Relaxed structures from a DFT study of Cu on Si's site at the Lomer edge dislocation in Si (Fd-3m)

They can include metastable forms and reference structures, such as a clean host or a free molecule. Learned potentials proposed many of the starting structures, and made any amorphous part.

The defect in the dipole's cell (CuSi559, charge +1), relaxed in r2SCAN:
560
Lattice="19.118 -19.3038 -1.9265 19.1181 19.3038 1.9234 0 0 15.3992" pbc="T T T"
Si 29.318 -4.642 -0.196
Si 32.014 -0.541 -0.052
Si 19.203 -17.251 -0.001
Si 21.215 -15.867 -0.001
Si 17.394 -15.838 0.003
Si 15.895 -11.684 -0.003
Si 19.63 -11.739 -0.001
Si 23.465 -11.738 0
Si 12.127 -11.561 -0.001
Si 25.443 -10.378 0
Si 10.196 -10.293 0
Si 14.052 -10.294 0
Si 17.783 -10.319 -0.003
Si 21.551 -10.344 -0.002
Si 8.271 -6.471 0
Si 12.112 -6.471 -0.001
Si 15.822 -6.306 -0.002
Si 19.529 -6.189 -0.004
Si 23.402 -6.159 -0.008
Si 31.284 -6.052 -0.025
Si 27.348 -6.049 -0.029
Si 10.193 -5.234 0
Si 6.489 -5.019 0.001
Si 13.896 -5.017 -0.001
Si 17.579 -4.809 -0.003
Si 21.397 -4.801 -0.008
Si 25.291 -4.728 -0.03
Si 33.34 -4.73 -0.026
Si 9.001 -1.241 0
Si 11.381 -1.241 0
Si 5.415 -0.761 0.001
Si 14.967 -0.76 -0.002
Si 1.549 -0.706 0.001
Si 18.838 -0.705 -0.003
Si 22.713 -0.661 -0.009
Si 35.915 -0.661 -0.006
Si 29.317 -3.095 1.776
Si 18.844 -18.595 1.923
Si 17.585 -14.487 1.927
Si 21.396 -14.497 1.925
Si 19.533 -13.106 1.925
Si 23.394 -13.136 1.925
Si 15.825 -12.997 1.922
Si 10.192 -9.013 1.924
Si 14.049 -9.01 1.924
Si 17.783 -8.981 1.922
Si 21.554 -8.95 1.921
Si 25.447 -8.936 1.919
Si 29.313 -8.927 1.917
Si 8.262 -7.745 1.926
Si 12.127 -7.745 1.925
Si 15.895 -7.619 1.923
Si 19.629 -7.558 1.921
Si 23.471 -7.563 1.917
Si 27.374 -7.487 1.911
Si 10.191 -3.989 1.925
Si 6.583 -3.718 1.926
Si 13.799 -3.717 1.923
Si 17.382 -3.453 1.921
Si 21.216 -3.43 1.917
Si 25.171 -3.342 1.904
Si 33.46 -3.344 1.908
Si 8.504 -2.473 1.925
Si 11.879 -2.473 1.925
Si 4.985 -2.093 1.925
Si 15.398 -2.091 1.923
Si 19.2 -2.047 1.921
Si 23.064 -2.017 1.913
Si 35.565 -2.018 1.915
Si 27.057 -1.881 1.871
Si 31.576 -1.88 1.874
Si 7.94 1.898 1.925
Si 12.445 1.898 1.925
Si 3.941 2.023 1.926
Si 16.446 2.022 1.924
Si 20.306 2.051 1.923
Si 24.098 2.098 1.923
Si 34.535 2.102 1.925
Si 27.63 2.463 1.908
Si 31.004 2.463 1.909
Si 10.192 3.114 1.925
Si 6.044 3.345 1.925
Si 14.342 3.344 1.926
Si 18.293 3.435 1.926
Si 22.122 3.462 1.929
Si 25.713 3.713 1.922
Si 32.923 3.714 1.919
Si 29.318 3.982 1.918
Si 8.256 7.48 1.925
Si 12.133 7.479 1.925
Si 16.042 7.564 1.927
Si 19.879 7.562 1.926
Si 23.613 7.618 1.924
Si 27.38 7.742 1.923
Si 10.194 8.919 1.924
Si 14.064 8.924 1.928
Si 17.957 8.956 1.926
Si 21.726 8.982 1.926
Si 25.458 9.009 1.925
Si 23.682 12.996 1.925
Si 16.108 13.141 1.921
Si 19.977 13.111 1.925
Si 18.113 14.5 1.922
Si 21.928 14.491 1.924
Si 19.197 -17.254 3.849
Si 21.211 -15.869 3.848
Si 17.384 -15.848 3.848
Si 15.895 -11.684 3.847
Si 19.633 -11.736 3.847
Si 23.47 -11.73 3.848
Si 12.126 -11.563 3.849
Si 25.449 -10.364 3.848
Si 10.197 -10.293 3.85
Si 14.051 -10.295 3.849
Si 17.784 -10.319 3.847
Si 21.554 -10.34 3.847
Si 8.271 -6.47 3.85
Si 12.112 -6.47 3.849
Si 15.823 -6.305 3.847
Si 19.532 -6.188 3.845
Si 23.402 -6.161 3.843
Si 27.354 -6.031 3.829
Si 31.275 -6.032 3.832
Si 10.192 -5.234 3.85
Si 13.897 -5.017 3.848
Si 17.581 -4.809 3.846
Si 21.4 -4.8 3.844
Si 25.294 -4.732 3.837
Si 33.335 -4.734 3.84
Si 29.315 -4.57 3.785
Si 9.001 -1.24 3.85
Si 11.381 -1.24 3.85
Si 14.971 -0.761 3.848
Si 18.846 -0.707 3.847
Si 22.727 -0.67 3.842
Si 35.902 -0.671 3.845
Si 26.678 -0.558 3.828
Si 31.956 -0.558 3.832
Si 12.839 0.549 3.849
Si 16.785 0.67 3.849
Si 20.667 0.708 3.847
Si 24.543 0.76 3.842
Si 34.091 0.762 3.842
Si 28.127 1.24 3.841
Si 30.508 1.24 3.841
Si 25.612 5.013 3.847
Si 33.018 5.015 3.844
Si 29.315 5.226 3.844
Si 23.687 6.304 3.85
Si 27.398 6.466 3.847
Si 31.235 6.467 3.847
Si 17.954 10.35 3.849
Si 25.455 10.293 3.849
Si 14.062 10.366 3.848
Si 16.038 11.737 3.846
Si 19.879 11.742 3.85
Si 23.612 11.683 3.85
Si 12.136 11.814 3.84
Si 22.119 15.848 3.849
Si 18.291 15.871 3.847
Si 20.306 17.254 3.848
Si 6.488 -5.019 3.851
Si 5.411 -0.762 3.851
Si 1.541 -0.709 3.85
Si 7.543 0.549 3.85
Si 3.601 0.67 3.85
Si 10.193 4.574 3.851
Si 6.17 4.742 3.851
Si 14.218 4.74 3.851
Si 18.111 4.804 3.851
Si 21.925 4.813 3.852
Si 8.231 6.036 3.851
Si 12.156 6.035 3.851
Si 16.112 6.165 3.853
Si 19.977 6.195 3.852
Si 21.724 10.32 3.85
Si 18.843 -18.595 5.775
Si 17.585 -14.487 5.769
Si 21.396 -14.497 5.772
Si 19.533 -13.105 5.77
Si 23.395 -13.134 5.771
Si 15.825 -12.997 5.772
Si 10.192 -9.013 5.774
Si 14.049 -9.01 5.773
Si 17.784 -8.981 5.771
Si 21.555 -8.949 5.771
Si 25.454 -8.925 5.771
Si 29.313 -8.92 5.772
Si 8.261 -7.745 5.775
Si 12.127 -7.744 5.774
Si 15.896 -7.619 5.772
Si 19.63 -7.557 5.771
Si 23.473 -7.561 5.771
Si 27.383 -7.47 5.771
Si 10.191 -3.99 5.774
Si 6.582 -3.718 5.775
Si 13.799 -3.717 5.773
Si 17.384 -3.454 5.771
Si 21.218 -3.432 5.77
Si 25.171 -3.343 5.77
Si 33.459 -3.346 5.774
Si 29.317 -3.108 5.772
Si 8.504 -2.473 5.774
Si 11.879 -2.473 5.774
Si 4.984 -2.094 5.775
Si 15.4 -2.092 5.773
Si 19.203 -2.049 5.772
Si 23.066 -2.019 5.771
Si 35.563 -2.02 5.773
Si 27.066 -1.893 5.771
Si 31.566 -1.893 5.774
Si 7.938 1.898 5.775
Si 12.446 1.898 5.774
Si 3.938 2.022 5.775
Si 16.448 2.021 5.774
Si 20.311 2.048 5.772
Si 24.114 2.085 5.771
Si 34.517 2.088 5.773
Si 27.63 2.465 5.771
Si 31.004 2.466 5.772
Si 10.192 3.113 5.775
Si 6.042 3.345 5.775
Si 14.343 3.343 5.775
Si 18.297 3.433 5.775
Si 22.13 3.453 5.774
Si 25.713 3.715 5.774
Si 32.922 3.716 5.771
Si 29.317 3.984 5.772
Si 8.258 7.487 5.774
Si 12.131 7.487 5.774
Si 16.037 7.571 5.776
Si 19.876 7.565 5.774
Si 23.613 7.618 5.774
Si 27.381 7.74 5.772
Si 10.195 8.931 5.773
Si 14.058 8.937 5.776
Si 17.954 8.96 5.775
Si 21.725 8.983 5.775
Si 25.459 9.008 5.774
Si 23.68 12.997 5.774
Si 16.108 13.14 5.772
Si 19.974 13.111 5.774
Si 18.108 14.501 5.773
Si 21.925 14.491 5.774
Si 19.202 -17.251 7.698
Si 21.214 -15.868 7.696
Si 17.393 -15.839 7.693
Si 15.896 -11.683 7.697
Si 19.631 -11.738 7.696
Si 23.47 -11.731 7.695
Si 12.127 -11.561 7.697
Si 25.449 -10.365 7.695
Si 10.196 -10.293 7.699
Si 14.052 -10.294 7.697
Si 17.784 -10.319 7.696
Si 21.552 -10.342 7.696
Si 8.271 -6.471 7.699
Si 12.112 -6.471 7.698
Si 15.823 -6.306 7.697
Si 19.532 -6.189 7.696
Si 23.402 -6.161 7.699
Si 27.354 -6.031 7.713
Si 31.275 -6.032 7.715
Si 10.192 -5.234 7.699
Si 6.488 -5.019 7.7
Si 13.897 -5.018 7.698
Si 17.581 -4.809 7.697
Si 21.4 -4.801 7.698
Si 25.294 -4.732 7.704
Si 33.335 -4.734 7.707
Si 9.001 -1.241 7.699
Si 11.381 -1.241 7.699
Si 5.411 -0.763 7.7
Si 14.971 -0.761 7.697
Si 1.54 -0.709 7.701
Si 18.846 -0.708 7.697
Si 22.727 -0.671 7.698
Si 35.901 -0.671 7.701
Si 26.677 -0.558 7.712
Si 31.955 -0.558 7.716
Si 7.543 0.549 7.699
Si 12.84 0.548 7.699
Si 3.601 0.67 7.7
Si 16.785 0.669 7.699
Si 20.667 0.708 7.699
Si 24.543 0.76 7.702
Si 34.091 0.762 7.703
Si 28.127 1.24 7.702
Si 30.508 1.24 7.702
Si 10.193 4.576 7.699
Si 6.17 4.744 7.698
Si 14.217 4.742 7.699
Si 18.11 4.805 7.698
Si 21.924 4.814 7.694
Si 25.611 5.013 7.7
Si 33.018 5.015 7.697
Si 29.315 5.225 7.699
Si 8.232 6.039 7.698
Si 12.155 6.038 7.699
Si 16.111 6.167 7.699
Si 19.976 6.195 7.697
Si 23.687 6.304 7.699
Si 27.397 6.466 7.697
Si 31.235 6.467 7.697
Si 21.722 10.321 7.699
Si 25.455 10.293 7.697
Si 14.055 10.377 7.7
Si 17.953 10.351 7.699
Si 16.036 11.74 7.7
Si 19.877 11.744 7.7
Si 23.611 11.683 7.699
Si 12.126 11.833 7.7
Si 22.117 15.847 7.699
Si 18.289 15.869 7.7
Si 20.304 17.253 7.699
Si 29.315 -4.571 7.76
Si 18.852 -18.593 9.624
Si 17.585 -14.486 9.621
Si 21.396 -14.497 9.62
Si 19.533 -13.105 9.62
Si 23.394 -13.136 9.619
Si 15.825 -12.997 9.622
Si 10.192 -9.013 9.623
Si 14.049 -9.011 9.622
Si 17.783 -8.982 9.621
Si 21.553 -8.951 9.621
Si 25.446 -8.937 9.623
Si 29.313 -8.927 9.628
Si 8.262 -7.745 9.624
Si 12.127 -7.745 9.623
Si 15.895 -7.619 9.622
Si 19.628 -7.558 9.621
Si 23.47 -7.564 9.625
Si 27.372 -7.489 9.631
Si 10.191 -3.99 9.624
Si 6.583 -3.719 9.625
Si 13.799 -3.718 9.622
Si 17.382 -3.453 9.621
Si 21.216 -3.43 9.623
Si 25.171 -3.342 9.635
Si 33.459 -3.344 9.639
Si 8.504 -2.474 9.624
Si 11.879 -2.473 9.624
Si 4.985 -2.094 9.625
Si 15.398 -2.091 9.623
Si 19.2 -2.048 9.624
Si 23.064 -2.017 9.628
Si 35.565 -2.018 9.63
Si 7.939 1.898 9.623
Si 12.445 1.898 9.623
Si 3.941 2.023 9.624
Si 16.446 2.022 9.622
Si 20.306 2.051 9.621
Si 24.097 2.099 9.619
Si 34.534 2.101 9.621
Si 27.63 2.463 9.634
Si 31.004 2.463 9.635
Si 10.192 3.114 9.623
Si 6.044 3.345 9.623
Si 14.342 3.344 9.623
Si 18.294 3.434 9.623
Si 22.121 3.462 9.619
Si 25.712 3.713 9.625
Si 32.922 3.714 9.622
Si 29.317 3.982 9.625
Si 8.258 7.487 9.623
Si 12.131 7.486 9.624
Si 16.037 7.571 9.623
Si 19.877 7.563 9.622
Si 23.612 7.618 9.623
Si 27.38 7.742 9.621
Si 10.194 8.931 9.624
Si 14.057 8.938 9.623
Si 17.955 8.958 9.624
Si 21.725 8.983 9.624
Si 25.458 9.009 9.622
Si 23.68 12.996 9.624
Si 16.108 13.139 9.628
Si 19.974 13.111 9.625
Si 18.109 14.5 9.627
Si 21.925 14.491 9.625
Si 27.056 -1.88 9.67
Si 31.575 -1.881 9.674
Si 29.316 -3.095 9.769
Si 19.205 -17.249 11.548
Si 21.216 -15.866 11.546
Si 17.394 -15.838 11.547
Si 15.895 -11.683 11.547
Si 19.63 -11.739 11.546
Si 23.465 -11.738 11.544
Si 12.127 -11.561 11.548
Si 25.443 -10.378 11.544
Si 10.196 -10.293 11.549
Si 14.052 -10.294 11.548
Si 17.783 -10.319 11.546
Si 21.551 -10.344 11.546
Si 8.271 -6.471 11.549
Si 12.112 -6.471 11.548
Si 15.822 -6.307 11.546
Si 19.529 -6.189 11.545
Si 23.401 -6.16 11.549
Si 10.192 -5.234 11.549
Si 13.896 -5.018 11.548
Si 17.578 -4.809 11.547
Si 21.396 -4.801 11.549
Si 9.001 -1.241 11.549
Si 11.381 -1.241 11.549
Si 5.415 -0.762 11.549
Si 14.967 -0.76 11.547
Si 18.837 -0.705 11.546
Si 22.713 -0.661 11.549
Si 7.545 0.55 11.549
Si 12.837 0.549 11.548
Si 3.606 0.671 11.549
Si 16.78 0.671 11.548
Si 20.658 0.711 11.547
Si 24.523 0.78 11.542
Si 34.109 0.78 11.543
Si 10.193 4.574 11.547
Si 6.17 4.742 11.547
Si 14.217 4.741 11.547
Si 18.11 4.805 11.547
Si 21.923 4.815 11.546
Si 25.611 5.014 11.549
Si 33.019 5.015 11.547
Si 29.314 5.232 11.546
Si 8.231 6.036 11.547
Si 12.155 6.035 11.547
Si 16.111 6.165 11.546
Si 19.976 6.195 11.548
Si 23.686 6.305 11.549
Si 27.395 6.469 11.546
Si 31.237 6.469 11.546
Si 17.955 10.349 11.55
Si 21.723 10.32 11.549
Si 25.455 10.292 11.547
Si 23.612 11.683 11.549
Si 22.119 15.847 11.55
Si 27.345 -6.052 11.569
Si 31.281 -6.05 11.574
Si 6.489 -5.019 11.55
Si 25.289 -4.729 11.57
Si 33.338 -4.73 11.574
Si 1.548 -0.706 11.55
Si 35.914 -0.661 11.552
Si 26.619 -0.541 11.596
Si 32.011 -0.543 11.602
Si 28.123 1.218 11.554
Si 30.511 1.217 11.554
Si 14.061 10.366 11.552
Si 16.037 11.737 11.554
Si 19.879 11.742 11.55
Si 12.134 11.816 11.56
Si 18.291 15.871 11.553
Si 20.306 17.254 11.55
Si 29.311 -4.643 11.741
Si 18.853 -18.592 13.473
Si 17.586 -14.486 13.474
Si 21.396 -14.497 13.472
Si 19.533 -13.106 13.473
Si 23.394 -13.137 13.472
Si 15.826 -12.997 13.471
Si 10.192 -9.013 13.474
Si 14.048 -9.011 13.473
Si 17.782 -8.982 13.471
Si 21.55 -8.954 13.471
Si 25.435 -8.955 13.471
Si 29.313 -8.939 13.472
Si 8.262 -7.745 13.475
Si 12.127 -7.744 13.474
Si 15.894 -7.619 13.472
Si 19.627 -7.558 13.471
Si 23.467 -7.569 13.471
Si 27.355 -7.52 13.471
Si 10.191 -3.99 13.474
Si 6.587 -3.719 13.475
Si 13.796 -3.718 13.472
Si 17.373 -3.453 13.471
Si 21.197 -3.426 13.47
Si 25.157 -3.287 13.469
Si 33.473 -3.289 13.474
Cu 29.318 -2.979 13.472
Si 8.505 -2.473 13.474
Si 11.878 -2.473 13.474
Si 4.991 -2.093 13.475
Si 15.393 -2.091 13.472
Si 19.188 -2.047 13.472
Si 23.043 -2.021 13.47
Si 35.587 -2.023 13.473
Si 27.099 -1.921 13.467
Si 31.533 -1.922 13.476
Si 7.94 1.898 13.474
Si 12.444 1.898 13.473
Si 3.942 2.024 13.474
Si 16.445 2.023 13.473
Si 20.304 2.053 13.471
Si 24.094 2.101 13.471
Si 34.537 2.103 13.472
Si 27.636 2.467 13.471
Si 30.998 2.468 13.471
Si 10.192 3.114 13.473
Si 6.045 3.345 13.473
Si 14.341 3.344 13.473
Si 18.292 3.435 13.473
Si 22.12 3.463 13.474
Si 25.714 3.712 13.473
Si 32.921 3.713 13.47
Si 29.317 3.991 13.472
Si 8.256 7.48 13.472
Si 12.133 7.479 13.473
Si 16.042 7.564 13.472
Si 19.878 7.562 13.474
Si 23.612 7.618 13.473
Si 27.38 7.742 13.472
Si 10.194 8.919 13.474
Si 14.064 8.924 13.471
Si 17.956 8.956 13.474
Si 21.725 8.983 13.475
Si 25.458 9.009 13.473
Si 23.681 12.996 13.474
Si 16.108 13.141 13.479
Si 19.977 13.111 13.475
Si 18.112 14.5 13.478
Si 21.927 14.491 13.475
Si 26.622 -0.543 15.341
Si 12.838 0.55 15.399
Si 7.546 0.55 15.399
Si 3.606 0.672 15.4
Si 16.78 0.671 15.398
Si 20.658 0.711 15.397
Si 24.524 0.779 15.4
Si 34.111 0.781 15.401
Si 28.124 1.218 15.389
Si 30.512 1.218 15.389
Si 10.193 4.573 15.399
Si 6.17 4.741 15.399
Si 14.217 4.74 15.399
Si 18.111 4.804 15.399
Si 21.924 4.815 15.399
Si 25.611 5.014 15.396
Si 33.019 5.015 15.394
Si 29.315 5.232 15.397
Si 8.231 6.035 15.399
Si 12.156 6.034 15.399
Si 16.112 6.164 15.399
Si 19.976 6.195 15.4
Si 23.687 6.305 15.399
Si 27.395 6.469 15.398
Si 31.237 6.469 15.397
Si 14.073 10.347 15.399
Si 17.958 10.347 15.399
Si 21.725 10.32 15.399
Si 25.455 10.293 15.398
Si 16.041 11.732 15.4
Si 19.88 11.742 15.4
Si 23.613 11.683 15.399
Si 12.153 11.782 15.4
Si 22.128 15.847 15.399
Si 18.31 15.875 15.4
Si 20.319 17.255 15.399
